| crystal | system | functional | remark | result |
|---|---|---|---|---|
| bare Ru(0001) slab | reaction Si(OH)(OtBu)3 → Si(OH)(OtBu)2* + OtBu* (Si(OH)(OtBu)3 = tris(tert-butoxy)(hydroxy)silane) at a full inhibitor layer of aniline (bound by aniline → C6H6N* + ½ H2; 1.9 per nm²), in-plane cell area 1.57 nm² | optB88-vdW//r2SCAN+rVV10 | not checked against measurements; from a constrained structure, not a true saddle; the inhibitors move aside, over an unknown barrier | E_TS relative to the separated reactants 2.11 eV; surface reaction barrier starting from the adsorbed state 3.83 eV; ΔE_TS, inhibited minus uninhibited surface, each at its best site 3.11 eV |
| bare TiN(100) surface | reaction [C6H5N]H* + Y(MeCp)3 → [C6H5N]Y(MeCp)2* + MeCpH (Y(MeCp)3 = tris(methylcyclopentadienyl)yttrium) at a full inhibitor layer of aniline (bound by aniline → C6H6N* + ½ H2; 4.5 per nm²), 1.78 nm² slab cell, gas phase at 10 Pa | transition-state theory on r2SCAN+rVV10 | not checked against measurements; from a constrained structure, not a true saddle; with estimated vibrations | log10 of the first-order pre-exponential factor for reaction of the adsorbed species in s⁻¹ at 250 °C 13.3; log10 of the first-order rate constant for reaction of the adsorbed species, in s⁻¹, at 250 °C -37.3 |
| bare C54-TiSi2(001) slab | reaction C5H4N* + H2 → pyridine + H* at a full inhibitor layer of pyridine (bound by pyridine → C5H4N* + H*; 3.8 per nm²), 1.57 nm² slab cell, gas phase at 10 Pa | transition-state theory on r2SCAN+rVV10 | this method missed its lab check on layers' densities and losses; a higher saddle may lie on the way; may be too slow, as its settled product isn't used; other bonds change too; the loss may only thin the layer; the slab has a lower form | log10 of the site-normalized net reaction rate in s⁻¹ at 150 °C, with competing channels neglected -14.6; log10 of the site-normalized net reaction rate in s⁻¹ at 250 °C, with competing channels neglected -10.4; log10 of the site-normalized net reaction rate in s⁻¹ at 350 °C, with competing channels neglected -7.9; log10 of the site-normalized net reaction rate in s⁻¹ at 450 °C, with competing channels neglected -6.3 |
| amorphous SiO2 with 4.1 OH per nm² | reaction C6H15Si* + H2O → C6H16OSi + H* at a full inhibitor layer of butyl(dimethylamino)dimethylsilane (bound by SiMe2(nBu)(NMe2) + H* → SiC6H15* + C2H7N; 2.1 per nm²), 1.45 nm² cell, gas at 10 Pa | transition-state theory on optB88-vdW//r2SCAN+rVV10 | r2SCAN+rVV10 missed its lab check on layers' densities and losses; one patch of a glass that a learned potential made; the slab has a lower form | E_a,des of the gaseous product at 250 °C (Arrhenius) 1.28 eV; base-10 logarithm of the product desorption rate constant in s⁻¹ at 250 °C 6.6 |
| bare W(110) slab | H2O adsorbed on a full inhibitor layer of N,N-dimethylaniline (bound by PhNMe2 → C8H10N* + ½ H2; 2.0 per nm²), in-plane cell area 1.48 nm² | rev-vdW-DF2//r2SCAN+rVV10 | r2SCAN+rVV10 missed its lab check on layers' densities and losses | adsorption energy of the intact molecule, negative when bound -0.23 eV |
| bare Co(0001) slab | reaction [C4H7O]* + Hf(NMe2)4 → NMe2* + [C4H7O]Hf(NMe2)3* (Hf(NMe2)4 = tetrakis(dimethylamido)hafnium) at a full inhibitor layer of butanal (bound by butanal → C4H7O* + ½ H2; 6.1 per nm²), less one molecule per cell,, 1.47 nm² slab cell, gas phase at 10 Pa | transition-state theory on r2SCAN+rVV10 | not checked against measurements; from a constrained structure, not a true saddle; the reference layer relaxed to a lower form; with estimated vibrations | log10 of the first-order pre-exponential factor for reaction of the adsorbed species in s⁻¹ at 250 °C 9.9; log10 of the first-order rate constant for reaction of the adsorbed species, in s⁻¹, at 250 °C -27.2 |
| bare Cu(111) | Si(NCO)4 adsorbed on a full inhibitor layer of aniline (bound by aniline → C6H6N* + ½ H2; 5.4 per nm²), 1.48 nm² cell | transition-state theory on optB88-vdW//r2SCAN+rVV10 | not checked against measurements; with estimated vibrations | 150 °C rate constant for desorption as the intact molecule, as log10(k/s⁻¹) 12.3 |
| bare Ta(110) slab | reaction SiMe3(NMe2) → C5H14NSi* + H* (by C-H scission; SiMe3(NMe2) = (dimethylamino)trimethylsilane), in-plane cell area 1.23 nm² | optB88-vdW//r2SCAN+rVV10 | r2SCAN+rVV10 missed its lab check on barriers | surface reaction barrier starting from the adsorbed state 0.53 eV; E_TS relative to the separated reactants -0.51 eV |